DFT results

clean RuAl(110) surface, C atom (bonded to 3 F, and to Ru of the surface) of intact adsorbed CF3, at a coverage of 1.00/nm² by RPBE ΔSCF on r2SCAN+rVV10 geometries (remark: not checked against measurements; at best metastable, as a reacted form is lower) => core-level C 1s binding-energy shift (relative to C bonded to 4 H in gaseous CH4, after adding the adsorbate-free surface's work function) 2.84 eV
bare Rh(111), C atom (in C2H5; bonded to 2 H and C, and to 2 Rh of the surface) of reacted ZnEt2 (split into C2H5Zn (on Rh) and C2H5 (on Rh)), coverage 1.01 per nm² by PBEsol ΔSCF on r2SCAN+rVV10 geometries (remark: not checked against measurements; other products may be lower) => core-level C 1s binding-energy shift (relative to C bonded to 2 H, C and Zn in gaseous ZnEt2, after adding the adsorbate-free surface's work function) -0.32 eV
clean TiN(100) surface, C atom (bonded to 3 H and C; one of 2 alike) of intact adsorbed AlMe2(OiPr), at a coverage of 0.86/nm² by RPBE ΔSCF on r2SCAN+rVV10 geometries (remark: not checked against measurements; the hole is probably overscreened in this small cell) => core-level C 1s binding-energy shift (relative to C bonded to 3 H and C in gaseous AlMe2(OiPr), after adding the adsorbate-free surface's work function) -1.69 eV
clean β-Si<sub>3</sub>N<sub>4</sub>(0001) surface, C atom (bonded to H and 2 C, and to Si of the surface) of intact adsorbed acetylacetone (enol), at a coverage of 0.67/nm² by PBEsol ΔSCF on r2SCAN+rVV10 geometries (remark: not checked against measurements; the surface is metastable, as it has a lower form; at best metastable, as a reacted form is lower) => core-level C 1s binding-energy shift (relative to C bonded to H and 2 C in gaseous Hacac) 0.76 eV
clean Ir(111) surface, C atom (in C8H13Pt; bonded to H, 2 C and Pt; one of 2 alike) of the adsorbed product of the step Pt(MeCp)Me3 → Pt(MeCp)Me2* + Me*, at a coverage of 0.98/nm² by r2SCAN ΔSCF on r2SCAN+rVV10 geometries (remark: not checked against measurements; the product may have lower forms) => core-level C 1s binding-energy shift (relative to C bonded to H, 2 C and Pt in gaseous Pt(MeCp)Me3, 1.43, 1.43 and 2.33 Å from its heavy neighbours, after adding the adsorbate-free surface's work function) -0.33 eV, initial-state part of the C 1s shift (relative to C bonded to H, 2 C and Pt in gaseous Pt(MeCp)Me3, 1.43, 1.43 and 2.33 Å from its heavy neighbours, after adding the adsorbate-free surface's work function) 1.79 eV, final-state (screening) part of the C 1s shift (relative to C bonded to H, 2 C and Pt in gaseous Pt(MeCp)Me3, 1.43, 1.43 and 2.33 Å from its heavy neighbours, after adding the adsorbate-free surface's work function) -2.12 eV
bare (0001) surface of α-Al<sub>2</sub>O<sub>3</sub>, C atom (bonded to H and 2 C) of intact adsorbed acetylacetone (enol), at a coverage of 0.73/nm² by HSE06 ΔSCF on r2SCAN+rVV10 geometries (remark: not checked against measurements; at best metastable, as a reacted form is lower; less sure, as electrons probably drifted into a level that the hole pulls down) => core-level C 1s binding-energy shift (relative to C bonded to H and 2 C in gaseous Hacac) 0.57 eV
clean GaN(10-10) surface, C atom (in C4H12NSi; bonded to 3 H and Si; one of 2 alike) of reacted SiMe3(NMe2) (split into C4H12NSi (on Ga and N) and CH3 (on Ga)), at a coverage of 1.01/nm² by HSE06 ΔSCF on r2SCAN+rVV10 geometries (remark: not checked against measurements; other products may be lower) => core-level C 1s binding-energy shift (relative to C bonded to 3 H and Si in gaseous SiMe3(NMe2)) -0.37 eV
alpha-quartz SiO2 (P3221), C on Si's site next to S on O's site, charge 0, atom: C with 3 O at 1.38 to 1.40 Å and 1 S at 1.86 Å, part of the defect by HSE06 ΔSCF on r2SCAN geometries (remark: such values missed their lab check) => core-level C 1s binding-energy shift (relative to C on Si's site at charge 0) -1.48 eV
O(2×2)/Ru(0001) surface with hcp-site O at 1/4 ML coverage, C atom (in C6H14NSi; bonded to 3 H and C; one of 4 alike) of reacted SiH3(NiPr2) (split into C6H14NSi (on O and Ru) and 3 × H (on Ru)), at a coverage of 0.99/nm² by RPBE ΔSCF on r2SCAN+rVV10 geometries (remark: not checked against measurements; other products may be lower; the hole is probably overscreened in this small cell) => core-level C 1s binding-energy shift (relative to C bonded to 3 H and C in gaseous SiH3(NiPr2), after adding the adsorbate-free surface's work function) -0.54 eV
hydroxylated monoclinic HfO2(-111), with 2.3 terminal OH and 2.3 bridging OH per nm², C atom (in C8H21HfN2O; bonded to 2 H, N and C; one of 4 alike) of the adsorbed product of the step O-Hf(NEt2)3* + H2O → O-Hf(NEt2)2(OH)* + HNEt2 (earlier: Hf(NEt2)4 binds at O-H and loses NEt2 as HNEt2), coverage 0.76 per nm² by HSE06 ΔSCF on r2SCAN+rVV10 geometries (remark: not checked against measurements; the product may have lower forms) => core-level C 1s binding-energy shift (relative to C bonded to 2 H, N and C in gaseous Hf(NEt2)4) 0.12 eV
bare NiSi(010), in the setting Pnma, whose b is the shortest axis, C atom (in C4F5; bonded to 2 C, and to Ni of the surface) of reacted hexafluorobutadiene (split into C4F5 (on Ni and Si) and F (on Si)), coverage 0.89 per nm² by PBEsol ΔSCF on r2SCAN+rVV10 geometries (remark: not checked against measurements; the thin slab distorts; the surface is metastable, as it has a lower form; other products may be lower) => core-level C 1s binding-energy shift (relative to C bonded to 2 C and F in gaseous C4F6, after adding the adsorbate-free surface's work function) -6.02 eV
O-covered Mo(110) (0.50 ML, threefold sites, 2×1), C atom (bonded to 3 H and In; C-In 2.18 Å; one of 2 alike) of intact adsorbed InMe3, at a coverage of 0.89/nm² by RPBE ΔSCF on r2SCAN+rVV10 geometries (remark: not checked against measurements; at best metastable, as a reacted form is lower) => core-level C 1s binding-energy shift (relative to C bonded to 3 H and In in gaseous InMe3, after adding the adsorbate-free surface's work function) -1.58 eV
bare a-InGaZnO<sub>4</sub> surface, C atom (bonded to H, O and 2 C) of intact adsorbed AlMe2(OiPr), at a coverage of 0.86/nm² by PBEsol ΔSCF on r2SCAN+rVV10 geometries (remark: not checked against measurements; one small patch, and a learned potential made the glass) => core-level C 1s binding-energy shift (relative to C bonded to H, O and 2 C in gaseous AlMe2(OiPr)) 0.03 eV
H-terminated Si<sub>0.5</sub>Ge<sub>0.5</sub>(100)-(2×1) (one H per dimer atom), C atom (in C5H9N2, which has no bond to the surface; bonded to H, C and N; one of 2 alike) of reacted 1,3-dimethylimidazol-2-ylidene (turned into C5H9N2 (with H from the slab, with no bond to the surface)), at a coverage of 0.82/nm² by PBEsol ΔSCF on r2SCAN+rVV10 geometries (remark: not checked against measurements; one random arrangement of the alloy; other products may be lower) => core-level C 1s binding-energy shift (relative to C bonded to H, C and N in gaseous IMe) -0.64 eV
clean W(110) surface, C atom (in C4H10Ga; bonded to 2 H, C and Ga) of reacted GaEt3 (split into C4H10Ga (on W) and C2H5 (on W)), at a coverage of 0.88/nm² by r2SCAN ΔSCF on r2SCAN+rVV10 geometries (remark: not checked against measurements; other products may be lower) => core-level C 1s binding-energy shift (relative to C bonded to 2 H, C and Ga in gaseous GaEt3, after adding the adsorbate-free surface's work function) -0.95 eV, initial-state part of the C 1s shift (relative to C bonded to 2 H, C and Ga in gaseous GaEt3, after adding the adsorbate-free surface's work function) 1.26 eV, final-state (screening) part of the C 1s shift (relative to C bonded to 2 H, C and Ga in gaseous GaEt3, after adding the adsorbate-free surface's work function) -2.21 eV
clean Cu(111) surface, C atom (bonded to H and 2 C, and to Cu of the surface; one of 2 alike) of intact adsorbed benzaldehyde, at a coverage of 1.14/nm² by PBEsol ΔSCF on r2SCAN+rVV10 geometries (remark: not checked against measurements) => core-level C 1s binding-energy shift (relative to C bonded to H and 2 C in gaseous benzaldehyde, 1.38 and 1.39 Å from its heavy neighbours, after adding the adsorbate-free surface's work function) -1.38 eV
SiO2 on 4H-SiC(11-20), C atom (bonded to 1 F at 1.42 Å and 3 Si at 1.85 to 1.89 Å; bonded to the added F; 0.8 Å into the 4H-SiC from the interface) at a C dangling bond (backed by three Si) with added F (charge 0; 0.2 Å into the 4H-SiC from the interface) in a stack by HSE06 ΔSCF (remark: atoms' shifts narrowly missed their lab check; one small model of the interface) => core-level C 1s binding-energy shift (relative to the same atom without the defect) 1.85 eV
clean AlN(10-10) surface, C atom (bonded to 3 H and N; one of 2 alike) of intact adsorbed HNMe2, at a coverage of 1.08/nm² by HSE06 ΔSCF on r2SCAN+rVV10 geometries (remark: not checked against measurements) => core-level C 1s binding-energy shift (relative to C bonded to 3 H and N in gaseous HNMe2) 0.09 eV
2×1-reconstructed Si(100) slab with both atoms of every dimer singly Cl-terminated, C atom (bonded to H, C and N; one of 2 alike) of intact adsorbed imidazole, at a coverage of 0.85/nm² by PBEsol ΔSCF on r2SCAN+rVV10 geometries (remark: not checked against measurements; a bond of the surface opens; less sure, as electrons probably drifted into a level that the hole pulls down) => core-level C 1s binding-energy shift (relative to C bonded to H, C and N in gaseous imidazole, 1.37 and 1.37 Å from its heavy neighbours) 0.80 eV
2H-MoS<sub>2</sub> (P6<sub>3</sub>/mmc), v<sub>S</sub>-C<sub>S</sub> associate, 2H polytype, at the measured lattice, charge 0, atom: C with 3 Mo at 1.96 Å, part of the defect by HSE06 ΔSCF on r2SCAN geometries (remark: such values missed their lab check) => core-level C 1s binding-energy shift (relative to C on S's site at charge -2) 1.86 eV